DFT results

[HSE06] Lu4S4TeSe [C2/m, no. 12], at the lattice parameters of Y4S4TeSe: mean distance to the nearest neighbour = 2.738 Å, mean distance from the Lu site to its 6 nearest neighbours = 2.800 Å